DFT-PBEsol predicts that the CaHOF(100) surface [Pmn21] (5.3 Å film) has a calculated Eg of 3.69 eV. DFT-PBEsol predicts that the Nb2Ni2GeSi(010) surface [Pmc21] (14.2 Å film) has a calculated Eg of 0.00 eV. DFT-PBEsol predicts that the (100) surface of YCuO3 [Pnma] (12.4 Å film) has a calculated Eg of 0.19 eV. HISS gives the (001) surface of Lu5Ir2 [C2/c] (3.5 Å film) a calculated Eg of 0.00 eV. HISS predicts that a two-dimensional structure of ScTeI [Pmmn] (2 layers) has a calculated Eg of 1.87 eV. r2SCAN+D3(BJ)-ATM+SOC gives the LuNbO4(110) surface [C2/m] (11.3 Å film) a calculated Eg of 4.20 eV. DFT-PBEsol gives the ZrRuIrAl(110) surface [F-43m] (4.4 Å film) a calculated Eg of 0.00 eV. HSEsol gives the KBr2(010) surface [C2/m] (7.4 Å film) a calculated Eg of 3.17 eV. hybrid DFT (HSE06) predicts that HfTi2Cu3Ga3 [Amm2] has a calculated Eg of 0.00 eV. vdW-DF-cx gives a two-dimensional structure of NbMoS2Se2 [C2/m] (1 layer) a calculated Eg of 0.00 eV. DFT (LDA) predicts that Ba6ZnIn3Ge4 [C2] has a calculated Eg of 0.00 eV. vdW-DF3-opt2 gives the YPdAuIn(110) surface [F-43m] (4.8 Å film) a calculated Eg of 0.00 eV.